Simulation summary

With DFT-PBEsol, we obtain for lonsdaleite (C) a harmonic average of the effective mass of holes over crystal directions of 0.456 m₀. As measured, C (diamond, Fd-3m) has a hole mass of 0.75 m_e (298 K).